DFT results

Q: What does transition-state theory on r²SCAN+rVV10 give for the reaction [C5HF6O2]* + MoCl5 → Cl* + [C5HF6O2]MoCl4 at a full inhibitor layer of hexafluoroacetylacetone (enol) (bound by Hhfac + NH2* → C5HO2F6* + NH3; 1.7 per nm²), less one molecule per cell, on a-Si₃N₄ surface bearing 4.3 NH₂ groups and 4.3 NH groups per nm² (at a gas pressure of 10 Pa, in a 1.16 nm² simulation cell) (remark: not checked against measurements; a higher saddle may lie on the way; its edge-sharing tetrahedra may be unusually reactive; one patch of a glass that a learned potential made; other bonds change too; the slab has a lower form; with estimated vibrations)?
A: The log10 of the site-normalized net reaction rate in s⁻¹ at 250 °C, with competing channels neglected is -8.2, the log10 of the site-normalized net reaction rate in s⁻¹ at 400 °C, with competing channels neglected is -6.6 and the log10 of the site-normalized net reaction rate in s⁻¹ at 550 °C, with competing channels neglected is -5.5.

Q: What does transition-state theory on optB88-vdW//r²SCAN+rVV10 give for the reaction Hf(NO3)4 → HfN3O10* + O* + NO* (in which further bonds part too) on bare tungsten(110) (at a gas pressure of 10 Pa, in a 1.13 nm² simulation cell) (remark: r2SCAN+rVV10 missed its lab check on sticking probabilities; a lower, reacted state exists; an upper limit; no saddle was found; other bonds change too)?
A: The log10 of the site-normalized net reaction rate in s⁻¹ at 150 °C, with competing channels neglected is 4.1, the log10 of the site-normalized net reaction rate in s⁻¹ at 250 °C, with competing channels neglected is 4.0, the log10 of the site-normalized net reaction rate in s⁻¹ at 350 °C, with competing channels neglected is 4.0 and the log10 of the site-normalized net reaction rate in s⁻¹ at 450 °C, with competing channels neglected is 4.0.

Q: What does transition-state theory on HSE06-D3(BJ)//r²SCAN+rVV10 give for the reaction O-H* + MoCl5 → O-MoCl4* + HCl at a full inhibitor layer of phenylphosphonic acid (bound by PhPO3H2 + OH* → PC6H6O3* + H2O; 3.4 per nm²), less one molecule per cell, on amorphous SiO2 with 4.1 OH per nm² (1.45 nm² cell, gas at 10 Pa) (remark: not checked against measurements; from a constrained structure, not a true saddle; one patch of a glass that a learned potential made; the slab has a lower form; with estimated vibrations)?
A: The log10 of the site-normalized net reaction rate in s⁻¹ at 250 °C, with competing channels neglected is -9.9, the log10 of the site-normalized net reaction rate in s⁻¹ at 400 °C, with competing channels neglected is -4.9 and the log10 of the site-normalized net reaction rate in s⁻¹ at 550 °C, with competing channels neglected is -3.3.

Q: What does transition-state theory on HSE06-D3(BJ)//r²SCAN+rVV10 give for the reaction C5H13O2Si* + H* → C3H8 + C2H6O2Si* at a full inhibitor layer of trimethoxy(propyl)silane (bound by Si(nPr)(OMe)3 + H* → SiC5H13O2* + CH4O; 2.5 per nm²) on amorphous HfO2 with 6.7 OH per nm² (1.19 nm² cell) (remark: r2SCAN+rVV10 missed its lab check on layers' densities and losses; one patch of a glass that a learned potential made; the loss may only thin the layer; with estimated vibrations)?
A: The log10 of the site-normalized net reaction rate in s⁻¹ at 150 °C, with competing channels neglected is -13.2, the log10 of the site-normalized net reaction rate in s⁻¹ at 250 °C, with competing channels neglected is -7.9, the log10 of the site-normalized net reaction rate in s⁻¹ at 350 °C, with competing channels neglected is -4.4 and the log10 of the site-normalized net reaction rate in s⁻¹ at 450 °C, with competing channels neglected is -1.8.

Q: What does transition-state theory on r²SCAN+rVV10 give for the reaction HfCl4 → HfCl3* + Cl* at a full inhibitor layer of acetylacetone (enol) (bound by Hacac → C5H7O2* + ½ H2; 2.4 per nm²), less one molecule per cell, on bare platinum(111) (at a gas pressure of 10 Pa, in a 1.67 nm² simulation cell) (remark: not checked against measurements; from a constrained structure, not a true saddle; the product can fall back, so it assumes a further step that takes 1 s; with estimated vibrations)?
A: The log10 of the site-normalized net reaction rate in s⁻¹ at 150 °C, with competing channels neglected is -3.2, the log10 of the site-normalized net reaction rate in s⁻¹ at 250 °C, with competing channels neglected is -2.4 and the log10 of the site-normalized net reaction rate in s⁻¹ at 350 °C, with competing channels neglected is -1.8.

Q: What does transition-state theory on HSE06-D3(BJ)//r²SCAN+rVV10 give for the reaction [C2H5O]* + MoCl5 → Cl* + [C2H5O]MoCl4 at a full inhibitor layer of ethanol (bound by EtOH + OH* → C2H5O* + H2O; 4.7 per nm²), less one molecule per cell, on amorphous Ta2O5 with 4.7 OH per nm² (1.27 nm² cell, gas at 10 Pa) (remark: not checked against measurements; from a constrained structure, not a true saddle; in the adsorbed product the ligand only bridges to the surface; one patch of a glass that a learned potential made; the separated products may be too high; the slab has a lower form; the top may be a constrained point on the way into the layer; with estimated vibrations)?
A: The log10 of the site-normalized net reaction rate in s⁻¹ at 250 °C, with competing channels neglected is 3.0, the log10 of the site-normalized net reaction rate in s⁻¹ at 400 °C, with competing channels neglected is 2.2 and the log10 of the site-normalized net reaction rate in s⁻¹ at 550 °C, with competing channels neglected is 1.7.

Task: estimate the transition-state theory on optB88-vdW//r²SCAN+rVV10 result for the reaction Hf(NMe2)4 → C8H23HfN4* + H* (by C-H scission; Hf(NMe2)4 = tetrakis(dimethylamido)hafnium) at a full inhibitor layer of benzotriazole (bound by benzotriazole → C6H4N3* + ½ H2; 4.7 per nm²), less one molecule per cell, on bare Cu(111) (1.48 nm² cell, gas at 10 Pa) (remark: not checked against measurements; assumes that the H is carried off; the inhibitors move aside, over an unknown barrier; with estimated vibrations).
Answer: log10 of the site-normalized net reaction rate in s⁻¹ at 150 °C, with competing channels neglected -13.7, log10 of the site-normalized net reaction rate in s⁻¹ at 250 °C, with competing channels neglected -12.2 and log10 of the site-normalized net reaction rate in s⁻¹ at 350 °C, with competing channels neglected -11.0

Task: estimate the transition-state theory on r²SCAN+rVV10 result for the reaction O-H* + SiMe3Cl → O-SiMe3* + HCl (SiMe3Cl = chlorotrimethylsilane) on amorphous Al2O3 with 7.2 OH per nm² (1.11 nm² cell, gas at 10 Pa) (remark: this method missed its lab check on sticking probabilities; a lower path may exist; one patch of a glass that a learned potential made; other bonds change too; the slab has a lower form).
Answer: log10 of the site-normalized net reaction rate in s⁻¹ at 150 °C, with competing channels neglected 0.9, log10 of the site-normalized net reaction rate in s⁻¹ at 250 °C, with competing channels neglected 0.4, log10 of the site-normalized net reaction rate in s⁻¹ at 350 °C, with competing channels neglected 0.2 and log10 of the site-normalized net reaction rate in s⁻¹ at 450 °C, with competing channels neglected 0.0

Task: estimate the transition-state theory on HSE06-D3(BJ)//r²SCAN+rVV10 result for the reaction MoO2Br2 → MoOBr2(H)* + O* (in which its Mo-O bond parts, with what it took from the surface in brackets) on silicon (100) surface, 2×1 dimer reconstruction, with one hydrogen atom on each dimer atom (at a gas pressure of 10 Pa, in a 1.18 nm² simulation cell) (remark: r2SCAN+rVV10 missed its lab check on sticking probabilities).
Answer: log10 of the site-normalized net reaction rate in s⁻¹ at 150 °C, with competing channels neglected -4.8, log10 of the site-normalized net reaction rate in s⁻¹ at 250 °C, with competing channels neglected -4.1, log10 of the site-normalized net reaction rate in s⁻¹ at 350 °C, with competing channels neglected -3.6 and log10 of the site-normalized net reaction rate in s⁻¹ at 450 °C, with competing channels neglected -3.3

Q: What does transition-state theory on rev-vdW-DF2//r²SCAN+rVV10 give for the reaction [C2H5O]* + HfCl4 → Cl* + [C2H5O]HfCl3 at a full inhibitor layer of ethanol (bound by EtOH → C2H5O* + ½ H2; 5.9 per nm²) on bare molybdenum(110) (at a gas pressure of 10 Pa, in a 1.54 nm² simulation cell) (remark: not checked against measurements; from a constrained structure, not a true saddle; the separated products may be too high; the top may be a constrained point on the way into the layer; with estimated vibrations)?
A: The log10 of the site-normalized net reaction rate in s⁻¹ at 150 °C, with competing channels neglected is -8.5, the log10 of the site-normalized net reaction rate in s⁻¹ at 250 °C, with competing channels neglected is -6.9 and the log10 of the site-normalized net reaction rate in s⁻¹ at 350 °C, with competing channels neglected is -5.8.

Q: What does transition-state theory on rev-vdW-DF2//r²SCAN+rVV10 give for the reaction HfCp(NMe2)3 → Hf(C5H5)(NMe2)2* + NMe2* (HfCp(NMe2)3 = (cyclopentadienyl)tris(dimethylamido)hafnium) on bare TiN(100) (1.16 nm² cell, gas at 10 Pa) (remark: this method missed its lab check on sticking probabilities; a higher saddle may lie on the way; crowded by its periodic images; the product can fall back, so it assumes a further step that takes 1 s)?
A: The log10 of the site-normalized net reaction rate in s⁻¹ at 150 °C, with competing channels neglected is 1.1, the log10 of the site-normalized net reaction rate in s⁻¹ at 250 °C, with competing channels neglected is -2.6, the log10 of the site-normalized net reaction rate in s⁻¹ at 350 °C, with competing channels neglected is -5.4 and the log10 of the site-normalized net reaction rate in s⁻¹ at 450 °C, with competing channels neglected is -7.3.

Task: estimate the transition-state theory on rev-vdW-DF2//r²SCAN+rVV10 result for the reaction O-[C3H9Si]* + MoO2Cl2 → O-MoOCl2(O[C3H9Si])* at a full inhibitor layer of (dimethylamino)trimethylsilane (bound by SiMe3(NMe2) + H* → SiC3H9* + C2H7N; 2.7 per nm²) on amorphous MoO₃ slab with a surface OH density of 4.1 per nm², modeling the native oxide on molybdenum (at a gas pressure of 10 Pa, in a 1.46 nm² simulation cell) (remark: not checked against measurements; from a constrained structure, not a true saddle; one patch of a glass that a learned potential made; the product can fall back, so it assumes a further step that takes 1 s; with estimated vibrations).
Answer: log10 of the site-normalized net reaction rate in s⁻¹ at 250 °C, with competing channels neglected -13.2, log10 of the site-normalized net reaction rate in s⁻¹ at 400 °C, with competing channels neglected -13.4 and log10 of the site-normalized net reaction rate in s⁻¹ at 550 °C, with competing channels neglected -13.6

Q: What does transition-state theory on rev-vdW-DF2//r²SCAN+rVV10 give for the reaction HfCl4 → HfCl3* + Cl* at a full inhibitor layer of methanethiol (bound by MeSH → CH3S* + ½ H2; 6.3 per nm²), less one molecule per cell, on bare ruthenium(0001) (at a gas pressure of 10 Pa, in a 1.57 nm² simulation cell) (remark: not checked against measurements; an unconfirmed saddle; the inhibitors move aside, over an unknown barrier; the product can fall back, so it assumes a further step that takes 1 s; with estimated vibrations)?
A: The log10 of the site-normalized net reaction rate in s⁻¹ at 150 °C, with competing channels neglected is -0.5, the log10 of the site-normalized net reaction rate in s⁻¹ at 250 °C, with competing channels neglected is -0.7 and the log10 of the site-normalized net reaction rate in s⁻¹ at 350 °C, with competing channels neglected is -2.5.

Q: What does transition-state theory on ωB97M-V//r²SCAN+rVV10 give for the reaction O-H* + MoO2Cl2 → O-MoO2Cl* + HCl on amorphous TiO₂ surface bearing 4.1 OH groups per nm² (at a gas pressure of 10 Pa, in a 1.46 nm² simulation cell) (remark: r2SCAN+rVV10 missed its lab check on sticking probabilities; a higher saddle may lie on the way; one patch of a glass that a learned potential made)?
A: The log10 of the site-normalized net reaction rate in s⁻¹ at 150 °C, with competing channels neglected is 4.3, the log10 of the site-normalized net reaction rate in s⁻¹ at 250 °C, with competing channels neglected is 4.2, the log10 of the site-normalized net reaction rate in s⁻¹ at 350 °C, with competing channels neglected is 4.2 and the log10 of the site-normalized net reaction rate in s⁻¹ at 450 °C, with competing channels neglected is 4.0.

Task: estimate the transition-state theory on rev-vdW-DF2//r²SCAN+rVV10 result for the reaction [C2H3O2]* + MoO2Cl2 → Cl* + [C2H3O2]MoO2Cl* at a full inhibitor layer of acetic acid (bound by AcOH + OH* → C2H3O2* + H2O; 5.7 per nm²), less one molecule per cell, on (0001) surface of wurtzite CoO bearing 5.7 bridging OH groups per square nanometre, representing cobalt native oxide (at a gas pressure of 10 Pa, in a 1.40 nm² simulation cell) (remark: not checked against measurements; from a constrained structure, not a true saddle; the product can fall back, so it assumes a further step that takes 1 s; this method nearly closes the oxide's gap; with estimated vibrations).
Answer: log10 of the site-normalized net reaction rate in s⁻¹ at 250 °C, with competing channels neglected -10.8, log10 of the site-normalized net reaction rate in s⁻¹ at 400 °C, with competing channels neglected -9.5 and log10 of the site-normalized net reaction rate in s⁻¹ at 550 °C, with competing channels neglected -10.1

Q: What does transition-state theory on r²SCAN+rVV10 give for the reaction O-H* + MoCl5 → O-MoCl4* + HCl at a full inhibitor layer of butanethiol (bound by BuSH + OH* → C4H9S* + H2O; 5.6 per nm²), less one molecule per cell, on Cu₂O(100) surface bearing 5.6 bridging OH groups per nm², representing the native oxide of copper (at a gas pressure of 10 Pa, in a 1.43 nm² simulation cell) (remark: not checked against measurements; with estimated vibrations)?
A: The log10 of the site-normalized net reaction rate in s⁻¹ at 250 °C, with competing channels neglected is 2.4, the log10 of the site-normalized net reaction rate in s⁻¹ at 400 °C, with competing channels neglected is 3.3 and the log10 of the site-normalized net reaction rate in s⁻¹ at 550 °C, with competing channels neglected is 2.6.